Simulation summary

Calculations on a slab cut parallel to the (111) plane of Zr (thickness of about 10 Å, with substitution of the outermost Zr by Hf) with PW91 yield an electron work function of 4.42 eV.

Calculations on a (11-20)-oriented Cr2CO surface (P-6m2) (d_slab = 4.1 Å) with PBE (remark: doubtful) yield an electron work function of 4.32 eV.

With PBE, we obtain for a (100) film of TiSi (about 7 Å thick, with Hf for the outermost Ti) an electron work function of 3.74 eV.

Measurements on MoSi2 (I4/mmm) find a work function of 4.73 eV. Calculations on a (0001)-oriented beta-MoSi2 surface (d_slab = 6.6 Å) with r2SCAN yield an electron work function of 4.12 eV.

With PBE+D2, we obtain for a 2D slab of ZrSeTe (P-3m1) (2-layer-thick film) an electron work function of 5.04 eV.

Calculations on a (100)-oriented Ti2PtNiSi2 surface (Pmn21) (d_slab = 7.4 Å) with r2SCAN+rVV10 yield an electron work function of 4.65 eV.

Calculations on a (110)-oriented CoNiSi2 surface (Pmc21) (d_slab = 8.2 Å) with PBEsol yield an electron work function of 4.54 eV.

Calculations on a (100)-oriented SrAg2Si2 surface (I4/mmm) (d_slab = 8.6 Å) with LDA yield an electron work function of 4.15 eV.